Task: estimate the LDA + Landauer transport result for Co at the (10-12)[1-210] symmetric tilt grain boundary in hcp Ru (substituting for Ru, 1.46 solute atoms per nm²) (remark: the same calculation in r2SCAN missed its lab check on pure metals' clean boundaries; what a magnetic solute adds depends strongly on the functional; the functionals differ on the solute's moment; may not be converged; its magnetic state is unsure).
Answer: RA_↑ 1.05 fΩ m² and spin-down specific resistance 1.05 fΩ m²

Q: What does PBE0-D3(BJ) give for the gas-phase reaction [Ag(NH2)]2 → 2 Ag(NH2) (remark: not checked against measurements)?
A: The ΔH_diss at 298 K is 180.2 kJ/mol and the ΔrS(298 K, 1 bar) is 172 J/(mol K).

Q: What does r²SCAN-D4//ωB97X-D3(BJ) give for gaseous Al(CH2tBu)Cl2 (name: dichloro(neopentyl)aluminium)?
A: The AIE is 8.86 eV.

Q: What does transition-state theory on r²SCAN+rVV10 give for the reaction N-H* + AsH3 → N-AsH2* + H2 on a-Si3N4 slab terminated by NH2 (4.3 nm⁻²) and NH (4.3 nm⁻²) (A = 1.16 nm², P = 10 Pa) (remark: this method missed its lab check on sticking probabilities; its edge-sharing tetrahedra may be unusually reactive; one patch of a glass that a learned potential made; the saddle covers only part of the step; the slab has a lower form)?
A: The log10 of the frequency factor for reaction of the adsorbed molecule in s⁻¹ at 250 °C is 11.0 and the log10 k_fwd (k_fwd in s⁻¹, adsorbed reactant) at 250 °C is -10.9.

Task: estimate the r2SCAN meta-GGA result for ScCu2 (I4/mmm) (crystal structure from r2SCAN).
Answer: v_F (Fermi-surface average) 6.29 ×10⁵ m/s

Task: estimate the r²SCAN ΔSCF on r²SCAN+rVV10 geometries result for a surface O atom (bonded to 2 Hf, and to Hf of the adsorbate; 0.6 Å below the adsorbate-free surface's top heavy atom) beside the adsorbed product of the step O-H* + HfI4 → O-HfI3* + HI on hydroxylated m-HfO2(-111) with terminal and bridging OH coverages of 2.3 and 2.3 nm⁻² (θ = 0.76 nm⁻²) (remark: its lab check passed, but had no case like this; the product may have lower forms).
Answer: O 1s core-level binding energy (CLBE, from the surface's pre-adsorption vacuum level, aligned to one measured peak) 535.38 eV, O 1s core-level shift with respect to the substrate line 0.18 eV, O 1s core-level shift excluding final-state screening, relative to the same line of the substrate 0.20 eV and O 1s final-state shift vs. the substrate line -0.02 eV

Q: What does RPBE give for Ru_4 adsorbed on pristine CoSi2(111) with an outermost Si-Co-Si trilayer (most stable configuration found, no reaction with the surface) (remark: the same calculation in r2SCAN+rVV10 missed its lab check; rests on an intact structure that is metastable against reacting with the surface; the flat form isn't level)?
A: The E_detach (one atom to an isolated adatom) is 0.10 eV.

Q: What does HSE06+rVV10 on r²SCAN+rVV10 geometries give for one Zn atom on free-standing pristine monolayer 1H-MoS2 (where it lands, in a periodic sheet of 81 atoms)?
A: The E_HOMO − E_vac (atom side) is -5.92 eV and the LUMO energy relative to the vacuum level on the atom's side is -4.25 eV.

Task: estimate the HSE06 on r²SCAN geometries result for a Zn atom (bonded to 4 O at 1.94 to 2.00 Å) in amorphous In-Zn oxide (In:Zn = 1:1) (defect-free, quenched sample 2) (remark: such values missed their lab check; a learned potential made the glass; the sign means little, as η is near 1).
Answer: ⁶⁷Zn C_Q -16.7 MHz

Q: What does r2SCAN meta-GGA give for wurtzite Al0.83Sc0.17N with Ga on 33.3% of the cation sites (stress-free, one quasi-random Al24Ga16Sc8N48 cell) (remark: the same calculation in r2SCAN+rVV10 missed its lab check)?
A: The ε_∞,⊥ is 4.96 and the high-frequency dielectric constant parallel to the c axis is 5.13.

Task: estimate the r²SCAN+rVV10 result for an N atom (in C2H6N; bonded to 2 C, and to Ga of the surface) of reacted ZrCp(NMe2)3 (split into C9H17N2Zr (on O and Zn) and C2H6N (on Ga)) on clean amorphous InGaZnO4 (θ = 0.86 nm⁻²) (remark: one small patch, and a learned potential made the glass; other products may be lower).
Answer: min. N-C bond distance 1.45 Å, longest N–C bond 1.46 Å, N–Ga(surf) bond length 1.86 Å and perpendicular height above the outermost heavy atom of the adsorbate-free substrate -0.2 Å

Q: What does CCSD(T)//ωB97X-D3(BJ) give for Br atom elimination from RuOBr2 upon gas-phase electron capture to leave the RuOBr⁻ anion (remark: not checked against measurements; some of this molecule's thresholds have a large triples correction; a ground state's spin is unsure; spin-contaminated)?
A: The 0 K thermochemical threshold energy is 0.55 eV.

Task: estimate the rev-vdW-DF2 result for the reaction Sc(CH3NCH2)(N(CH3)2)* → Sc(N(CH3)2)* + CH3NCH2* on Al/Sc-terminated Al3Sc(111).
Answer: scandium-carbon distance in the activated complex (bond being broken) 2.81 Å, magnitude of the imaginary frequency at the transition state in the rigid-slab approximation 69 1/cm, net adsorbate charge at the transition state from Bader analysis -0.91 e and ZPE difference between transition state and initial state 0.00 eV

Q: What does r2SCAN meta-GGA give for Ti vacancy in Ti5Si3 (P63/mcm) (the 6g Ti site)?
A: The defect relaxation volume (192-site supercell) is -0.6 Å3 and the shortest vacancy–Si distance is 2.47 Å.

Task: estimate the LAK on r²SCAN geometries result for an In atom (bonded to 6 O; 3.81 Å from the defect) at an O vacancy holding one H (charge -1; as H on metal; the missing O was bonded to 3 In; nearest metals In at 2.1 Å, In at 2.4 Å, In at 2.5 Å, In at 3.2 Å and In at 3.6 Å) in In2O3 in the amorphous phase (remark: such values missed their lab check, which had only other elements; a learned potential made the glass; it may ionize in a larger cell; metals trap two of the electrons, and in HSE06 such forms are almost never as stable as charge +1; includes a lasting rearrangement of the glass; the sign means little, as η is near 1).
Answer: indium-115 quadrupolar coupling C_Q -64 MHz

Task: estimate the optB88-vdW//rev-vdW-DF2 result for r-TiAl2.
Answer: E_f -0.44 eV/atom